Ti₄SbN₂S (P6̄m2), neutral C interstitial (Cᵢ), supercell size: 32 atoms, reference: pure elements
functional: HSE06 hybrid DFT
remark: doubtful: it includes the strain energy of another functional's geometry
E_f: 3.55 eV

La3Pd2Ag (R-3c), neutral Ag-on-Pd antisite, 24-atom cell, from the pure elements
functional: r2SCAN meta-GGA
E_f: 1.32 eV

Sc2HfIr9 (P4/mmm), neutral B interstitial, 24-atom cell, from the pure elements
functional: optB88-vdW
remark: doubtful: it includes the strain energy of another functional's geometry
E_f: -1.14 eV

Ba₅Sr₅Mg₂ (C2/m), neutral vacancy on the Ba sublattice (V_Ba) (next to 4 Ba and 8 Sr), supercell size: 36 atoms, reference: pure elements
functional: r2SCAN meta-GGA
E_f: 1.03 eV

Pb₄CdS₅ (Immm), neutral vacancy on the Pb sublattice (V_Pb) (site 2 of 2), supercell size: 30 atoms, reference: pure elements
functional: MS0
remark: doubtful: it includes the strain energy of another functional's geometry
E_f: 2.14 eV

Pb₅Sn₃S₈ (Pmm2), neutral Sn on the Pb site (Sn_Pb) (site 1 of 4), supercell size: 32 atoms, reference: pure elements
functional: DFT (PBEsol)
E_f: 0.19 eV

Li₂BiSbTe₄ (P2/m), neutral F interstitial (Fᵢ), supercell size: 32 atoms, reference: pure elements
functional: DFT (PBEsol)
E_f: -2.29 eV

RhHg2 (P4/mmm), neutral Hg vacancy, 24-atom cell, Rh-rich
functional: HSE06 hybrid DFT
remark: doubtful: it includes the strain energy of another functional's geometry
E_f: 1.88 eV

Ag₂HgGeTe₄ (I4̄), neutral vacancy on the Hg sublattice (V_Hg), supercell size: 32 atoms, reference: pure elements
functional: GAM
E_f: 1.16 eV

RaAg₂SnS₄ (I222), neutral Sn on the S site (Sn_S), supercell size: 32 atoms, reference: pure elements
functional: DFT (PBEsol)
E_f: 2.72 eV

CoAgCu₆ (P4/mmm), neutral Co on the Ag site (Co_Ag), supercell size: 32 atoms, reference: pure elements
functional: DFT (PBEsol)
E_f: 0.60 eV

In₈Te₄Se₃S (Pm), neutral vacancy on the Te sublattice (V_Te) (site 1 of 4), supercell size: 32 atoms, reference: pure elements
functional: r2SCAN+D3(BJ)
E_f: 2.15 eV

Rh₂Pd (P3̄m1), neutral B interstitial (Bᵢ), Pd-rich limit, 27-atom supercell
functional: r2SCAN+SOC
remark: doubtful: it includes the strain energy of another functional's geometry
E_f: -0.43 eV

CaNi8 (I4/mmm), neutral N interstitial, 27-atom cell, from the pure elements
functional: PET-OMat-S (machine-learned potential)
E_f: -0.45 eV

Ga2Se2Te (Cc), neutral Te vacancy, 40-atom cell, from the pure elements
functional: DFT (PBEsol)
E_f: 2.11 eV

NaBiF₆ (sodium hexafluorobismuthate) (R3̄), neutral vacancy on the Na sublattice (V_Na), supercell size: 32 atoms, reference: pure elements
functional: r2SCAN+D3(BJ)-ATM
remark: doubtful: it includes the strain energy of another functional's geometry
E_f: 8.45 eV

Ca₂Cu₄Zn₃Al (P4̄m2), neutral Al on the Cu site (Al_Cu) (site 3 of 3), supercell size: 30 atoms, reference: pure elements
functional: PET-OMat-S (machine-learned potential)
E_f: 0.08 eV

VCoPt₁₄ (P4/mmm), neutral Co on the Pt site (Co_Pt) (site 1 of 5), supercell size: 32 atoms, reference: pure elements
functional: r2SCAN meta-GGA
E_f: -0.57 eV

ScPd₆Sb (P4/mmm), neutral vacancy on the Sc sublattice (V_Sc), supercell size: 32 atoms, reference: pure elements
functional: r2SCAN meta-GGA
E_f: 4.32 eV

NbMo3S7Se (Cm), neutral Mo vacancy (next to 5 S and 1 Se), 24-atom cell, from the pure elements
functional: BEEF-vdW
remark: doubtful: it includes the strain energy of another functional's geometry
E_f: 5.58 eV

HgZn₄S₂Te₃ (Cm), neutral S on the Te site (S_Te) (next to 1 Hg and 3 Zn), supercell size: 30 atoms, reference: pure elements
functional: r2SCAN+D4
remark: doubtful: it includes the strain energy of another functional's geometry
E_f: -0.51 eV

NbMo₅Ir₂ (P4̄m2), neutral vacancy on the Mo sublattice (V_Mo) (site 2 of 2), supercell size: 32 atoms, reference: pure elements
functional: MACE-MPA-0 (machine-learned potential)
E_f: 1.70 eV

Sc₄C₂SbP (P6̄m2), neutral Sb on the P site (Sb_P), supercell size: 32 atoms, reference: pure elements
functional: r2SCAN meta-GGA
E_f: 1.37 eV

Mg₃AgCu₂ (P4/mmm), neutral C interstitial (Cᵢ), supercell size: 24 atoms, reference: pure elements
functional: r2SCAN+SOC
remark: doubtful: it includes the strain energy of another functional's geometry
E_f: 1.63 eV

W3MoS3Te5 (P1), neutral H interstitial, 24-atom cell, from the pure elements
functional: rVV10
E_f: 0.75 eV

Ti₃Se₅ (P1̄), neutral vacancy on the Ti sublattice (V_Ti) (site 3 of 4), Ti-rich limit, 32-atom supercell
functional: r2SCAN-L
remark: doubtful: it includes the strain energy of another functional's geometry
E_f: 3.18 eV

InGa₃Al₂As₆ (P1), neutral vacancy on the As sublattice (V_As) (site 3 of 6), supercell size: 24 atoms, reference: pure elements
functional: PET-OMat-S (machine-learned potential)
E_f: 3.06 eV

Ta₂NbNi₃Al₆ (Cm), neutral vacancy on the Al sublattice (V_Al) (site 4 of 6), supercell size: 36 atoms, reference: pure elements
functional: LAK
remark: doubtful: it includes the strain energy of another functional's geometry
E_f: 2.46 eV

FeSO₄ (ferrous sulfate) (Pmn2₁), neutral vacancy on the O sublattice (V_O) (site 1 of 3), supercell size: 24 atoms, reference: pure elements
functional: r2SCAN+rVV10
remark: not the ground state; doubtful: it includes the strain energy of another functional's geometry
E_f: 2.83 eV

Mg₂Sc₆N (Fm3̄m), neutral Sc self-interstitial (Scᵢ), supercell size: 36 atoms, reference: pure elements
functional: DFT (PBEsol)
E_f: 3.22 eV

Ga₃Al₃N₅P (Cm), neutral vacancy on the Ga sublattice (V_Ga) (site 3 of 3), supercell size: 36 atoms, reference: pure elements
functional: DFT (PBEsol)
E_f: 5.72 eV

TiNbAlN (P6̄m2), neutral vacancy on the Al sublattice (V_Al) (next to 6 Al and 6 Nb), supercell size: 32 atoms, reference: pure elements
functional: DFT (PBEsol)
E_f: 3.12 eV